{"compound": "Pd3Ni3Ge2Si", "space_group": "P31m", "method": "DFT (PBEsol)", "density of states within about 0.4 eV of the Fermi level [states/eV per atom]": 0.303}
{"compound": "Pd13Fe3", "space_group": "Amm2, #38", "system": "Pt substitutional on Pd (site 3 of 7), site fraction 1/26", "method": "DFT (PBEsol)", "density of states within about 0.4 eV of the Fermi level [states/eV per atom]": 0.987, "spin polarisation near the Fermi level [%]": -30.00, "net spin moment of the cell [μB]": 28.1, "largest spin moment on one atom [μB]": 3.313}
{"compound": "InTi4CuSe8", "space_group": "I-4m2, #119", "method": "BEEF-vdW", "density of states within about 0.4 eV of the Fermi level [states/eV per atom]": 0.556, "spin polarisation near the Fermi level [%]": 63.28, "largest spin moment on one atom [μB]": 0.759}
{"compound": "RhRuSrP2", "space_group": "I-4m2, #119", "system": "Hf substitutional on Sr, site fraction 1/5", "method": "r2SCAN meta-GGA", "remark": "doubtful: the cell's symmetry or starting geometry may have kept it from a lower structure", "density of states within about 0.4 eV of the Fermi level [states/eV per atom]": 0.450}
{"compound": "Al8PdTi2", "space_group": "P4/mmm, #123", "method": "HSE06 hybrid DFT", "density of states within about 0.4 eV of the Fermi level [states/eV per atom]": 0.371}
{"compound": "Al3Nb2Hf4C3", "space_group": "C2/c, #15", "method": "HSE06 hybrid DFT", "density of states within about 0.4 eV of the Fermi level [states/eV per atom]": 0.275}
{"compound": "AlInMg6", "space_group": "P4/mmm, #123", "method": "r2SCAN meta-GGA", "density of states within about 0.4 eV of the Fermi level [states/eV per atom]": 0.399}
{"compound": "Cu3Au-type SnNi3", "system": "Nb substitutional on Sn, site fraction 1/8", "method": "MS-B86bl", "density of states within about 0.4 eV of the Fermi level [states/eV per atom]": 0.642}
{"compound": "Sn2Zr4CN", "space_group": "P-3m1, #164", "system": "neutral Zr vacancy defect (next to 3 N), 32-atom simulation cell", "method": "HISS", "density of states within about 0.4 eV of the Fermi level [states/eV per atom]": 0.334}
{"compound": "Ti3WZrC5", "space_group": "R3m, #160", "system": "neutral antisite W on the Zr sublattice, 40-atom simulation cell", "method": "r2SCAN meta-GGA", "density of states within about 0.4 eV of the Fermi level [states/eV per atom]": 0.278}
{"compound": "Cu5Ni2Co", "space_group": "Pm, #6", "method": "DFT (PBEsol)", "density of states within about 0.4 eV of the Fermi level [states/eV per atom]": 0.829, "spin polarisation near the Fermi level [%]": -45.82, "largest spin moment on one atom [μB]": 1.630}
{"compound": "SrRuO3", "space_group": "I4/mcm", "system": "Cr substituting for Ru, 1 in 8", "method": "BEEF-vdW", "density of states within about 0.4 eV of the Fermi level [states/eV per atom]": 0.469, "spin polarisation near the Fermi level [%]": -4.08, "net spin moment of the cell [μB]": 16.18, "largest spin moment on one atom [μB]": 2.415}
{"compound": "NiGe2", "space_group": "Fm-3m, #225", "method": "DFT (PBEsol)", "density of states within about 0.4 eV of the Fermi level [states/eV per atom]": 0.381}
{"compound": "WC-type NbN", "space_group": "P-6m2, #187", "system": "Ag substitutional on Nb, site fraction 1/27", "method": "HSE06 hybrid DFT", "remark": "doubtful: the average over energy may be far from the value at the Fermi level itself, and can even change the other way", "density of states within about 0.4 eV of the Fermi level [states/eV per atom]": 0.070}
{"compound": "Zr10Mo10B2C13", "space_group": "P-1", "system": "close pair", "method": "r2SCAN+D3(BJ)-ATM", "density of states within about 0.4 eV of the Fermi level [states/eV per atom]": 0.427}
{"compound": "SnGe3", "space_group": "Cm, #8", "system": "In substitutional on Ge (site 10 of 12), site fraction 1/36", "method": "r2SCAN meta-GGA", "density of states within about 0.4 eV of the Fermi level [states/eV per atom]": 0.102}
{"compound": "Ti3Se2S3Te", "space_group": "P1, #1", "method": "BEEF-vdW", "density of states within about 0.4 eV of the Fermi level [states/eV per atom]": 0.391, "energy of mixing from Ti3S5Te and Ti3Se5Te in the P31m structure [meV/atom]": -2.023}
{"compound": "Ga3AlNi2Y2", "space_group": "Cm, #8", "method": "HSE06 hybrid DFT", "density of states within about 0.4 eV of the Fermi level [states/eV per atom]": 0.334, "shear modulus (Hill average) [GPa]": 57.06, "Young's modulus (Hill average) [GPa]": 143.3, "highest zone-centre vibration of the computed cell [cm⁻¹]": 321.6, "energy of mixing from YNiGa2 and YNiAl2 in the Cmcm structure [meV/atom]": -1.044, "Poisson's ratio (Hill average)": 0.256}
{"compound": "Pt2YSi", "space_group": "Pnma, #62", "system": "Ge substitutional on Si, site fraction 1/8", "method": "MS0", "density of states within about 0.4 eV of the Fermi level [states/eV per atom]": 0.360}
{"compound": "CoZrHfSi2", "space_group": "C2/m, #12", "method": "r2SCAN meta-GGA", "density of states within about 0.4 eV of the Fermi level [states/eV per atom]": 0.573}
{"compound": "AlB2-type CrB2", "space_group": "P6/mmm, #191", "system": "Al substitutional on Cr, with 12.5% aluminum", "method": "HSE12s", "density of states within about 0.4 eV of the Fermi level [states/eV per atom]": 0.158, "spin polarisation near the Fermi level [%]": 9.36, "net spin moment of the cell [μB]": 16.45, "largest spin moment on one atom [μB]": 2.605}
{"compound": "Zr6N2O", "space_group": "Pnnm, #58", "method": "r2SCAN meta-GGA", "density of states within about 0.4 eV of the Fermi level [states/eV per atom]": 0.649}
{"compound": "A15 IrNb3", "system": "Mn substitutional on Ir, site fraction 1/8", "method": "AM05", "density of states within about 0.4 eV of the Fermi level [states/eV per atom]": 0.756}
{"compound": "Pt3CaP", "space_group": "I4mm, #107", "system": "neutral Ca self-interstitial, 25-atom simulation cell", "method": "r2SCAN meta-GGA", "density of states within about 0.4 eV of the Fermi level [states/eV per atom]": 0.352}
{"compound": "Ge3SiC4", "space_group": "Pm", "system": "neutral C vacancy (site 1 of 4), 32-atom cell", "method": "SOGGA", "density of states within about 0.4 eV of the Fermi level [states/eV per atom]": 0.276}
{"compound": "Mn4MoTi", "space_group": "F-43m, #216", "system": "Sc substitutional on Ti, site fraction 1/4", "method": "r2SCAN meta-GGA", "density of states within about 0.4 eV of the Fermi level [states/eV per atom]": 1.353}
{"compound": "Sr2Pt4CuAl3", "space_group": "P-4m2", "method": "r2SCAN+rVV10", "density of states within about 0.4 eV of the Fermi level [states/eV per atom]": 0.426}
{"compound": "V3Fe", "space_group": "Pm-3n", "method": "WC", "density of states within about 0.4 eV of the Fermi level [states/eV per atom]": 0.868}
{"compound": "Ta3Se4", "space_group": "P6_3/m, #176", "method": "SCAN+rVV10", "density of states within about 0.4 eV of the Fermi level [states/eV per atom]": 0.366}
{"compound": "Cu21Ir2Ag", "space_group": "P2/m, #10", "method": "r2SCAN meta-GGA", "density of states within about 0.4 eV of the Fermi level [states/eV per atom]": 0.431, "energy of mixing from AgCu7 and IrCu7 in the Pmmm structure [meV/atom]": 8.493}
{"compound": "CaPdNi2", "space_group": "R-3m", "system": "neutral Pd vacancy (6-fold site), 36-atom cell", "method": "r2SCAN+rVV10", "density of states within about 0.4 eV of the Fermi level [states/eV per atom]": 0.695, "spin polarisation near the Fermi level [%]": -52.97, "net spin moment of the cell [μB]": 9.397, "largest spin moment on one atom [μB]": 0.635}
{"compound": "VMoNb2S8", "space_group": "P-6m2, #187", "method": "r2SCAN meta-GGA", "density of states within about 0.4 eV of the Fermi level [states/eV per atom]": 0.276, "spin polarisation near the Fermi level [%]": -37.25, "largest spin moment on one atom [μB]": 1.005}